{"formula": "cubic SnS2", "sg": "Fd-3m", "xc": "AMSET without the carriers' screening of phonons (r2SCAN's bands fitted to HSE06's, with spin-orbit coupling)", "AMSET-calculated hole mobility μh at 900 K [cm2/V·s]": 2, "p-type PF_max (AMSET, 900 K) [μW/(cm K²)]": 17.1, "AMSET thermopower at 900 K for 10¹⁹ cm⁻³ hole doping [μV/K]": 661, "figure of merit zT at 900 K and optimal hole doping, using an assumed value of κl": 1.16, "hole mobility μh at 900 K along the second-highest-mobility axis (AMSET) [cm2/V·s]": 2, "inverse hole lifetime due to polar phonons in the impurity-free crystal at 900 K [per ps]": 591.9}
{"formula": "BaPbHf2(BO3)4", "sg": "P-1", "xc": "r²SCAN", "formation energy per atom [eV per atom]": -2.96}
{"formula": "Sc3ZrCoRh3SbTe3", "sg": "Cm", "case": "gap: HSE06, wavelength: 450, period: 100, width: 30, height: 150", "xc": "Meep, on r2SCAN with the gap of HSE06", "wire-grid polarizer extinction ratio at 450 nm [dB]": 30.2, "wire-grid polarizer transmittance at 450 nm [%]": 72}
{"formula": "Sc2ZrS5", "sg": "C2/m", "xc": "r²SCAN", "mean linear thermal expansion coefficient at 300 K within the full quasi-harmonic approximation (r2SCAN) [ppm/°C]": 10.9, "degree of cancellation of the positive thermal expansivity contribution by negative-γ phonon modes at T = 300 K (r2SCAN meta-GGA) [%]": 0.00}
{"formula": "B2 RuV", "sg": "Pm-3m", "case": "start: PBEsol", "xc": "G₀W₀@PBEsol", "G_0W_0(PBEsol) QP spectral weight Z at the Fermi energy": 0.66, "Fermi-level band narrowing in one-shot GW starting from PBEsol [%]": 0.00, "occupied quasiparticle bandwidth from one-shot GW on PBEsol [eV]": 8.48}
{"formula": "alpha-Gd2Si2O7", "xc": "HSE06", "computed VBM–CBM gap [eV]": 6.41}
{"formula": "YAgO2", "sg": "P63/mmc", "xc": "r²SCAN", "mean linear thermal expansion coefficient at 300 K within the full quasi-harmonic approximation (r2SCAN) [ppm/°C]": 3.7, "degree of cancellation of the positive thermal expansivity contribution by negative-γ phonon modes at T = 300 K (r2SCAN meta-GGA) [%]": 37}
{"formula": "hexagonal Ga3O3N", "sg": "P63/m", "case": "(0001) face", "xc": "r²SCAN", "E_surf [J m⁻²]": 1.24}